Computed values

[r2SCAN meta-GGA] Sc2Rh5GaB2 (space group P4/mbm, No. 127), neutral gallium on the rhodium site (14-fold site), 40-atom cell: largest displacement of a host atom = 0.090 Å
[GLLB-SC] ordered GeSe0.5Te0.5 (space group P2_1/m, No. 11): computed energy band gap = 0.49 eV